α-cristobalite SiO2(101) with 4.9 single silanols per nm², reaction O-SiH(NMe2)2* + Me2NNH2 → O-SiH(NMe2)(NHNMe2)* + HNMe2 (co-reactant's ligand exchange; following O-H* + SiH(NMe2)3 → O-SiH(NMe2)2* + HNMe2; the grafted Si is bonded to one O of the surface), 1.63 nm² cell / rev-vdW-DF2//r2SCAN+rVV10 (remark: r2SCAN+rVV10 missed its lab check on barriers; a higher saddle may lie on the way) / forward barrier from the adsorbed state: 1.18 eV / barrier height measured from the separated reactants: 0.14 eV / reverse barrier height measured from the adsorbed product state: 0.81 eV
adsorbed RuCl2(CO)3 splitting into adsorbed RuCl2(CO)2 and adsorbed CO on the Al-terminated (100) facet of RuAl, precovered with 5.6 CH3 nm⁻², 1.07 nm² of surface per periodic cell / optB88-vdW//rev-vdW-DF2 (remark: the same calculation in rev-vdW-DF2 missed its lab check on clean surfaces' barriers; the layer rearranges into a higher form than its reference, and a lower one may exist) / forward barrier Ea,fwd, referenced to the adsorbed reactant: 1.06 eV
In-Zn-O in the amorphous phase (In:Zn at. ratio 1:5), In atom (with a share of the trapped electrons; neighbours O at 2.14, 2.17, 2.22 and 2.37 Å; nearest metal Zn at 2.55 Å; 3.0 Å from the defect) at an O vacancy holding one H (charge -1; as H on metal; the missing O was bonded to 4 Zn; nearest metals Zn at 1.9 Å, Zn at 1.9 Å, Zn at 2.0 Å, Zn at 2.5 Å and In at 3.0 Å) / r2SCAN ΔSCF (remark: not checked against measurements; a learned potential made the glass; it may ionize in a larger cell; metals trap two of the electrons, and in HSE06 such forms are almost never as stable as charge +1; without the cell's charged background, about 0.2 eV higher per unit of positive charge) / In 3d XPS binding energy shift vs. the mean over In atoms in the defect-free film: -0.56 eV
alpha-Al2O3 (R-3c), Au on Al's site, charge 0, spin 1, about C3 symmetry, nucleus: O with 4 Al at 1.85 to 1.97 Å, 4.75 Å from the atom with the most spin, mean of 3 alike / r2SCAN on HSE06 geometries / nuclear quadrupole coupling constant of ¹⁷O: 2.47 MHz / net unpaired spin inside the atomic Voronoi polyhedron: 0.011 electrons
β-Si3N4(0001) slab terminated by 6.0 NH2 and 6.0 NH per square nanometer of surface, C atom (in a molecule with no bond to the surface; bonded to 4 C) of intact adsorbed tBuCOOH, adsorption density 0.67 nm⁻² / r2SCAN on r2SCAN+rVV10 geometries / net Bader charge of the carbon atom in the ground state: 0.09 e / net Bader charge of the core-ionized carbon atom, core-hole charge included: -1.01 e / screening electrons gained by the adsorbate with the core hole (Bader count, which overstates charge transfer): 0.07
magnesium oxide (MgO), Li–vacancy complex (LiMg–VO), defect charge 0, spin state S = 1/2, local symmetry close to C_4v / HSE06 / combined contribution of all lithium atoms to the net spin magnetisation: 0.08 electrons / combined contribution of all magnesium atoms to the net spin magnetisation: 0.69 electrons / combined contribution of all oxygen atoms to the net spin magnetisation: 0.23 electrons
cubic indium phosphide (InP) (F-43m), germanium on the phosphorus sublattice at the In-core 30° Shockley partial dislocation, Burgers vector 1/6⟨112⟩, line along ⟨110⟩, glide plane (111), core structure: glide set, with its core atoms paired along the line, one defect per 16.7 Å of line / HSE06 on r2SCAN geometries (remark: the same calculation in r2SCAN missed its lab check in Si; includes the potential of a charged line, which depends on the cell) / Eb to the dislocation, attraction positive, EF − E_VBM = 65% of Eg, q = +1 at the core and -1 in the bulk: 0.60 eV / Eb to the dislocation (q = -1, Eb > 0 attractive): 0.20 eV
hydroxylated m-HfO2(-111) slab with 2.3 singly coordinated and 2.3 bridge-bonded OH groups per nm² of surface, Cl atom (bonded to Si, and to Hf of the surface; Cl-Si 2.14 Å, Cl-surface Hf 2.96 Å) of intact adsorbed SiMeCl3, adsorption density 0.76 nm⁻² / r2SCAN ΔSCF on r2SCAN+rVV10 geometries (remark: not checked against measurements; at best metastable, as a reacted form is lower) / core-level Cl 2p3/2 binding-energy shift (relative to Cl bonded to Si in gaseous SiMeCl3): -1.34 eV / initial-state part of the Cl 2p3/2 shift (relative to Cl bonded to Si in gaseous SiMeCl3): 0.08 eV / final-state (screening) part of the Cl 2p3/2 shift (relative to Cl bonded to Si in gaseous SiMeCl3): -1.42 eV
rhombohedral LAO (R-3c), Si at an interstitial site (Si(i)), in the lowest-energy configuration along its migration path / HSE06 (remark: rough, as the host's stress is far from linear; depends on the cell's size; a rival form or path lies close; not checked against measurements) / relaxation volume of the defect with charge 0: 23.3 Å^3
reaction CH2CHCH(CH2)O* + O* → CH2CCH(CH2)O* + OH* on the Ir(100) surface / rev-vdW-DF2 / TS C···H distance (bond cleavage): 1.53 angstrom / forming H-O bond distance at the TS: 1.15 angstrom / magnitude of the imaginary frequency at the transition state in the rigid-slab approximation: 1128 cm^-1 / net Bader charge of the adsorbate at the transition state: -1.21 e / ZPE correction to Ea,fwd: -0.17 eV
an O vacancy near the interface of SiO2 on the polar faces of Al0.25Ga0.75N, 5.9 Å into the amorphous SiO2 from interface 1, the metal face, (0001), of Al0.25Ga0.75N against SiO2, total charge 0, reaction: among the atoms of Si-Si + H2, a step that breaks H-H and forms Si-H and Si-H / r²SCAN (remark: one path at one site in one model; may include a change elsewhere in the stack; the reactants have a lower arrangement; not checked against measurements) / reaction energy: -2.89 eV
lone Co atom on a substrate-free pristine 1T-TiS2 single layer / rev-vdW-DF2 on r2SCAN+rVV10 geometries (remark: not checked against measurements) / energy barrier for passing through the monolayer from its lowest-energy site: 1.87 eV
fluorinated wurtzite ZnO(10-10), with 11.9 F per nm², ligand transfer F* + SiF3Cl → Cl* + SiF4, which hands Cl to a top Zn atom (originally bonded to 4 F and 1 O), 1.34 nm² cell / HSE06-D3(BJ)//r2SCAN+rVV10 (remark: r2SCAN+rVV10 missed its lab check on barriers; a higher saddle may lie on the way; other bonds change too; the product has a lower form; the saddle covers only a later part of the step; the saddle may be that of another motion; the surface is metastable, as it has a lower form) / effective barrier including desorption, defined as the largest rise from any state to a later state: 0.80 eV
HfZrO4 (Pc), S on O's site, on the O site with 2 Hf + 1 Zr neighbours at a mean 2.11 Å, net spin 1 μB at charge +1 and 0 μB at charge 0 / DD-r2SCAN (remark: one charge is never the lowest (negative U); such values missed their lab check) / vertical transition energy for radiative electron capture, initial charge state +1: 3.43 eV / E_opt (vertical), electron photoionization to the conduction band from charge 0: 5.39 eV
cubic platinum dialuminide (PtAl2) (Fm-3m), Ar at an interstitial site (Ar(i)), lowest-energy site, Ar kicks out Pt and occupies its site, Ar coordinated by 8 Al and 1 Pt, host Pt displaced off-lattice / r²SCAN (remark: rough, from a coarse k-mesh) / V_rel: 29.1 Å^3
gas-phase oxidative addition Cu(hfac) + N2H4 → Cu(hfac)(NH2)2, hfac: hexafluoroacetylacetonate / PBE0-D3(BJ)//ωB97X-D3(BJ) (remark: the same calculation in ωB97M-V missed its lab check on transition metals' reaction enthalpies) / reaction enthalpy ΔHr (298 K): -26.5 kJ mol⁻¹
bixbyite indium(III) oxide (Ia-3), In-site Rh (RhIn), 6-fold O-coordinated In site, mean distance 2.18 Å, total magnetic moment 2 μB for q = +2 and 1 μB for q = +1 / DD-r2SCAN / generalized coordinate change ΔQ, charge states +2/+1: 2.01 amu^½ Å / max. atomic displacement, +2/+1: 0.17 angstrom
W_Co at the Si-terminated CoSi2(111)/β-Si3N4(0001) coincidence interface, preferred site, area per solute 0.49 nm², surface cell ratio 4:1, relative rotation 0°, residual Si3N4 strain -1.2% / -1.2% / r²SCAN (remark: an idealized interface, with no sites tried inside the Si3N4) / minimum W-Si distance from the solute: 2.46 angstrom / minimum W-Co distance from the solute: 3.27 angstrom / Bader charge on the W solute atom: -0.01 e / Voronoi volume VV of solute W: 15.6 Å^3
amorphous gallium zinc oxide (2:1 Ga:Zn) with one O replaced by F, O site originally coordinated by three Ga atoms at 1.84, 1.86 and 1.87 Å / HSE06 (relaxed in HSE06) (remark: a learned potential made the glass; not checked against measurements; one site in one model) / Fermi level, counted upwards from the conduction band minimum, at which the ion takes two electrons and parts into a neutral O vacancy and a distant ion (charge +1): -0.06 eV
distorted, bare (100) slab of cubic TaN, C atom (bonded to 3 H and C) of intact adsorbed BuSH, adsorption density 0.65 nm⁻² / RPBE ΔSCF on r2SCAN+rVV10 geometries (remark: its lab check passed, but had no case like this; the thin slab distorts; the surface is metastable, as it has a lower form; the slab is probably too thin, so it may be 0.4 eV off; the hole is probably overscreened in this small cell) / C 1s BE (vs. EF, one-point calibration to experiment): 285.88 eV
bilayer of boron phosphide on WSSe (Se-W-S from the bottom) midway between AbA Bc and AbA Ca stacking, sites labeled bottom to top, uppercase for anions and lowercase for cations, strained to the same lattice parameter / rev-vdW-DF2 (remark: not checked against measurements; sensitive to the choice of valence shells) / relative energy with respect to AbA Bc stacking: 27.07 meV per unit cell / interlayer spacing d (between the facing atomic planes): 3.447 angstrom
As substituting for Si at the Σ3 (112)[1-10] symmetric tilt grain boundary in diamond-cubic Si, charge 0, one solute atom per 1.45 nm² / HSE06 (remark: not checked against measurements; a carrier is delocalized, so it depends on the cell's size) / segregation energy at the most stable site, relative to a substitutional site in bulk Si (negative = favorable segregation): -0.13 eV
Bi adatom at a close-packed Ta(110) step / transition-state theory on RPBE with PBEsol's prefactor (remark: the same calculation in r2SCAN+rVV10 missed its lab check on barriers) / per-path rate constant for hopping along the foot of the step at 25 °C: 29000 s⁻¹ / per-path rate constant for hopping along the foot of the step at 100 °C: 1e+06 s⁻¹ / per-path rate constant for hopping along the foot of the step at 250 °C: 6.2e+07 s⁻¹ / per-path rate constant for hopping along the foot of the step at 400 °C: 5.9e+08 s⁻¹
vanadium solute at the Σ11[1-10](113) symmetrical tilt grain boundary in face-centered cubic rhodium, solute coverage of one atom per 0.84 nm² / r²SCAN (remark: not checked against measurements) / ΔE_seg,FS from substitutional bulk Rh, solute in as-cleaved position, negative if bound: 0.16 eV
gas-phase oxidative addition Ir(MeCp) + H2S → IrH(MeCp)(SH) / ωB97M-V//ωB97X-D3(BJ) (remark: this method missed its lab check on activation energies; strong spin-orbit coupling is left out) / transition-state enthalpy relative to the separated reactants at 298 K for the triplet pathway: -138.1 kJ mol⁻¹
amorphous multicomponent oxide with In, Ga and Zn cations in a mole ratio of 2:3:1, In atom (bonded to 5 O and 1 H; to 6 O without the defect; 2.44 Å from the defect) at interstitial H (charge -1; as H on metal; nearest metals Zn at 1.7 Å, Zn at 2.0 Å, In at 2.4 Å, In at 2.8 Å and Ga at 3.6 Å) / r²SCAN (remark: not checked against measurements; a learned potential made the glass; usually not the lowest form at this charge; includes a lasting rearrangement of the glass; without the cell's charged background, about 0.2 eV higher per unit of positive charge; with the core hole its sign may differ) / initial-state indium 1s core-electron binding energy minus its mean value in the film without defects: 0.28 eV / change in the atom's initial-state In 1s binding energy on introducing the defect: 0.25 eV
reaction [TiO(H2O)5]²⁺ + C2H5NO2 ⇌ [Ti(C2H4NO2)(OH)(H2O)3]²⁺ + 2 H2O in aqueous solution, ligand, in any protonation state: acetohydroxamate / ωB97M-V/SMD//B3LYP-D4 with 12 explicit outer waters (remark: not checked against measurements, and ωB97M-V/SMD's mean absolute error on binding constants is 2.5 log units) / log K at 25 °C: 5.5 / standard reaction Gibbs energy at 25 °C: -31.5 kJ mol⁻¹
aqueous [WOF5(OH)]³⁻, pentagonal bipyramidal, doublet / B3LYP-D4/C-PCM with no outer waters / highest vibrational wavenumber in the harmonic approximation: 3762 cm^-1
Ge(111) with a full top-site H termination (one H per top Ge atom) after adsorbing 6.4 H per nm², simulation cell with a 1.25 nm² cross-section parallel to the surface / r2SCAN+rVV10 (remark: a rebuilt layer, which a real surface needn't reach) / average Bader charge, before surface modification, on surface Ge atoms that receive 1 added H: 0.00 e / average Bader charge on surface Ge atoms with 1 added H, after surface modification: 0.30 e / pre-modification average Ge–Ge back-bond distance (bonds that remain unbroken) at surface Ge sites that bind 1 added H: 2.442 angstrom / mean Ge–Ge back-bond length after modification, intact back bonds of surface Ge bonded to 1 added H: 2.427 angstrom
single Rh interstitial in amorphous SiOₓ, x = 1.5, q = +3, midgap Fermi level, mean over the most stable site in each supercell / DD-PBE0 on r2SCAN geometries (remark: not checked against measurements; the glass is a bond-switching model; the glass settled further in some cells) / solution energy (atomic Rh reference): 2.71 eV
cubic diamond (carbon), B–Ge complex (BC–GeC), most favourable atomic arrangement for each defect charge / HSE06 / (0/+) defect level above the top of the valence band: 0.48 eV / pressure dependence of the (+1/0) level above EV, d(ET − EV)/dP: 2 meV/GPa / rate of change with pressure of EC − ET for the (+1/0) level: 3 meV/GPa
aluminum nitride (AlN), Hf–Zn complex (HfAl–ZnAl), most favourable atomic arrangement for each defect charge / HSE06 (remark: not checked against measurements) / relaxation volume of the defect with charge 0: 11.5 Å^3 / slope of the defect formation energy versus biaxial strain in the (001) plane (tensile positive) for charge state 0: -281 meV/% / minimum ∂E_form/∂ε over orientations, uniaxial tension along [100] with lateral relaxation, charge state 0: -101 meV/% / strain derivative of the defect formation energy for uniaxial stress along [100] (tensile strain positive), charge state 0, maximum over defect orientations: -97 meV/%